{"compound": "monoclinic ordered HgI₀.₅Br₁.₅", "space_group": "#5", "method": "r2SCAN+rVV10", "mass density [g cm⁻³]": 6.16, "formation energy ΔEcp relative to the most competing phases [meV/atom]": 38, "atomization energy per atom [eV/atom]": 1.68}
{"compound": "orthorhombic AuBaLi₈", "space_group": "#47", "method": "r2SCAN+rVV10", "mass density [g cm⁻³]": 2.80, "formation energy ΔEcp relative to the most competing phases [meV/atom]": 58, "atomization energy per atom [eV/atom]": 2.00, "DOS at the Fermi level [per eV per atom]": 0.52}
{"compound": "trigonal Sr₁₄C₃₈P₇", "space_group": "#147", "method": "r2SCAN+rVV10", "mass density [g cm⁻³]": 3.53, "formation energy ΔEcp relative to the most competing phases [meV/atom]": 47, "atomization energy per atom [eV/atom]": 6.27, "DOS at the Fermi level [per eV per atom]": 0.17}
{"compound": "orthorhombic Ni₂SrSi", "space_group": "#59", "method": "r2SCAN+rVV10", "mass density [g cm⁻³]": 5.34, "formation energy ΔEcp relative to the most competing phases [meV/atom]": -46, "atomization energy per atom [eV/atom]": 4.64, "DOS at the Fermi level [per eV per atom]": 0.31}
{"compound": "hexagonal AlPdMg", "space_group": "#189", "method": "r2SCAN", "mass density [g cm⁻³]": 5.37, "formation energy ΔEcp relative to the most competing phases [meV/atom]": 69, "atomization energy per atom [eV/atom]": 3.73, "DOS at the Fermi level [per eV per atom]": 0.33}
{"compound": "hexagonal AlAuTi", "space_group": "#194", "method": "r2SCAN", "mass density [g cm⁻³]": 9.19, "atomization energy per atom [eV/atom]": 4.46, "DOS at the Fermi level [per eV per atom]": 0.57}
{"compound": "cubic BeNa₁₂Te₃F₈", "space_group": "#217", "method": "r2SCAN", "mass density [g cm⁻³]": 3.27, "formation energy ΔEcp relative to the most competing phases [meV/atom]": 4, "atomization energy per atom [eV/atom]": 3.62}
{"compound": "hexagonal Sn₃La₅C", "space_group": "#193", "method": "r2SCAN+rVV10", "mass density [g cm⁻³]": 6.51, "formation energy ΔEcp relative to the most competing phases [meV/atom]": 44, "atomization energy per atom [eV/atom]": 5.13, "DOS at the Fermi level [per eV per atom]": 0.76}
{"compound": "tetragonal CrSCl", "space_group": "#109", "method": "r2SCAN+rVV10", "mass density [g cm⁻³]": 3.32, "formation energy ΔEcp relative to the most competing phases [meV/atom]": 285, "atomization energy per atom [eV/atom]": 3.72, "DOS at the Fermi level [per eV per atom]": 0.53}
{"compound": "monoclinic H₅O₂F", "space_group": "#5", "method": "r2SCAN", "mass density [g cm⁻³]": 1.36, "formation energy ΔEcp relative to the most competing phases [meV/atom]": 14, "atomization energy per atom [eV/atom]": 3.49}
{"compound": "hexagonal Ga₅IrTh₃", "space_group": "#189", "method": "r2SCAN", "mass density [g cm⁻³]": 10.60, "atomization energy per atom [eV/atom]": 5.06, "DOS at the Fermi level [per eV per atom]": 0.34}
{"compound": "LiCu2B", "space_group": "Cmcm", "method": "r2SCAN+rVV10", "mass density [g cm⁻³]": 5.98, "atomization energy per atom [eV/atom]": 3.97, "DOS at the Fermi level [per eV per atom]": 0.24}
{"compound": "Li2HgSeI2", "space_group": "Cmc21", "method": "r2SCAN+rVV10", "mass density [g cm⁻³]": 4.94, "formation energy ΔEcp relative to the most competing phases [meV/atom]": 14, "atomization energy per atom [eV/atom]": 2.58}
{"compound": "orthorhombic GaZnMg", "space_group": "#62", "method": "r2SCAN", "mass density [g cm⁻³]": 5.06, "formation energy ΔEcp relative to the most competing phases [meV/atom]": 25, "atomization energy per atom [eV/atom]": 2.14, "DOS at the Fermi level [per eV per atom]": 0.25}
{"compound": "tetragonal MnCuTlS₂", "space_group": "#119", "method": "r2SCAN", "mass density [g cm⁻³]": 6.24, "formation energy ΔEcp relative to the most competing phases [meV/atom]": -13, "atomization energy per atom [eV/atom]": 3.70}
{"compound": "orthorhombic Bi₂CsClF₆", "space_group": "#63", "method": "r2SCAN+rVV10", "mass density [g cm⁻³]": 6.38, "formation energy ΔEcp relative to the most competing phases [meV/atom]": 47, "atomization energy per atom [eV/atom]": 3.81}
{"compound": "orthorhombic CoMgGe₂", "space_group": "#55", "system": "without spin polarization", "method": "r2SCAN", "mass density [g cm⁻³]": 6.36, "atomization energy per atom [eV/atom]": 3.61, "DOS at the Fermi level [per eV per atom]": 0.331}
{"compound": "cubic PdSrH₃", "space_group": "#221", "system": "without spin polarization", "method": "r2SCAN", "mass density [g cm⁻³]": 5.85, "atomization energy per atom [eV/atom]": 3.16, "DOS at the Fermi level [per eV per atom]": 0.129}
{"compound": "MgAl2HfN4", "space_group": "R3m", "method": "r2SCAN", "mass density [g cm⁻³]": 5.92, "atomization energy per atom [eV/atom]": 5.88}
{"compound": "tetragonal RhLiH", "space_group": "#123", "method": "r2SCAN", "mass density [g cm⁻³]": 6.66, "formation energy ΔEcp relative to the most competing phases [meV/atom]": 137, "atomization energy per atom [eV/atom]": 3.33, "DOS at the Fermi level [per eV per atom]": 0.44}
{"compound": "trigonal Y₂CaSbPo₂", "space_group": "#164", "method": "r2SCAN+rVV10", "mass density [g cm⁻³]": 6.64, "formation energy ΔEcp relative to the most competing phases [meV/atom]": -1, "atomization energy per atom [eV/atom]": 4.55, "DOS at the Fermi level [per eV per atom]": 0.27}
{"compound": "orthorhombic RbH₂I₂Br", "space_group": "#44", "method": "r2SCAN+rVV10", "mass density [g cm⁻³]": 3.60, "formation energy ΔEcp relative to the most competing phases [meV/atom]": 32, "atomization energy per atom [eV/atom]": 2.31}
{"compound": "triclinic Al₂BaTeSe₆", "space_group": "#1", "method": "PBE", "mass density [g cm⁻³]": 4.16, "formation energy ΔEcp relative to the most competing phases [meV/atom]": 106, "atomization energy per atom [eV/atom]": 3.51}
{"compound": "AgFeSe2", "space_group": "Pmc21", "method": "r2SCAN", "mass density [g cm⁻³]": 5.56, "atomization energy per atom [eV/atom]": 3.46}